Simulation summary

r²SCAN predicts that CdInGaTe2S2 (space group P1) has a lowest zone-centre optic mode frequency (negative when imaginary) of 57.74 1/cm, a mean high-frequency relative permittivity of 7.062 and a n_avg (long-wavelength limit, mean over directions) of 2.657.